ordered Hf0.75Zr0.25O2 in Amm2, #38
functional: DFT-LDA
CBM effective mass: 0.82 m_e

Ga4ScAlN6 in Cm, #8, [001] axis strained uniaxially by -2.4%
functional: DFT (PBE)
CBM effective mass: 0.21 m_e

BaTe2 in I4/mcm, -1% biaxial strain in the (001) plane
functional: DFT (PBE)
remark: doubtful: the gap is so narrow that the bands may be inverted
CBM effective mass: 0.35 m_e

Ca2AlTaO6 in P4/mmm
functional: DFT (PBE)
remark: doubtful
CBM effective mass: 0.42 m_e

GeSiN2O in Cc, #9, ε_biax = +3% in the (001) plane, all other strains zero
functional: DFT (PBE)
CBM effective mass: 0.40 m_e

Ga4Al2P5As in Cm, #8, -1% (001) biaxial strain
functional: RPBE
CBM effective mass: 0.14 m_e

Al2Ge4O11 in P-1, #2, [010] axis strained uniaxially by +0.5%
functional: rev-vdW-DF2
CBM effective mass: 0.43 m_e

ordered GaP0.875Sb0.125 in Cm, #8, [010] axis strained uniaxially by +4.5%
functional: GLLB-SC
CBM effective mass: 0.18 m_e

Mg3Cd3Zn2S8 in C2/m, #12
functional: GLLB-SC
remark: doubtful
CBM effective mass: 0.31 m_e

LiCaP in P-62m, #189, ε_biax = +2% in the (0001) plane, all other strains zero
functional: DFT (PBEsol)
CBM effective mass: 0.36 m_e

PZT 50/50 in Pmm2, #25, -1.6% (001) biaxial strain
functional: DFT (PBEsol)
remark: doubtful
CBM effective mass: 1.02 m_e

Pb7S2Se5 in R-3m
functional: DFT (PBEsol)
remark: doubtful
CBM effective mass: 0.12 m_e

Al3PAs2 in P3m1, #156
functional: r2SCAN meta-GGA
CBM effective mass: 0.32 m_e

Y2ScGaN4 in P2/m
functional: DFT (PBEsol)
CBM effective mass: 0.20 m_e

PbGe4STe4 in R3m, #160
functional: DFT (PBE)
CBM effective mass: 0.23 m_e

vacancy-ordered double perovskite cesium platinum iodide
functional: DFT (PBE)
CBM effective mass: 0.40 m_e

CdHgZnS3 in Imm2, +6.75% shear strain between [001] and [100]
functional: DFT-LDA
CBM effective mass: 0.08 m_e

Sc2InAlN4 in R-3m, #166
functional: DFT (PBEsol)
CBM effective mass: 0.52 m_e

BiCl3 in P63/m
functional: DFT (PBE)
CBM effective mass: 0.75 m_e

Ga5AlSb6 in P3m1, #156, under 4.5 GPa
functional: r2SCAN+rVV10
CBM effective mass: 0.11 m_e

Bi3SbTe6, nanosheet, strained +1.5% along both in-plane axes
functional: PBE+D3(BJ)
CBM effective mass: 0.09 m_e

ordered Ge0.2Si0.8 in R3m, #160, [0001] axis strained uniaxially by +3%
functional: DFT-LDA
CBM effective mass: 0.28 m_e

Cs2PtC2 in P-3m1, #164
functional: DFT (PBE)
remark: doubtful
CBM effective mass: 0.36 m_e

MgCdSn2O6 in R3, #146, +0.5% (0001) biaxial strain
functional: PBEsol+D3
CBM effective mass: 0.21 m_e